| formula | space group | case | functional | remark | result |
|---|---|---|---|---|---|
| dichromium boride | #70 | +3.6% biaxial strain in the (001) plane | SOGGA | - | density of states within about 0.4 eV of the Fermi level 0.871 states/eV per atom |
| Hg-Sn-Bi compound HgSnBi | #107 | - | DFT (PBEsol) | doubtful: it relaxed to a cell whose proportions differ from the given one's by over 8% | bulk modulus 62 GPa |